Computed values

SiO2 on a Si (110) substrate, abrupt model by r2SCAN with HSE06 band edges (remark: the glass was annealed by switching bonds; doubtful; this method missed its lab check) → photoemission threshold 3.76 eV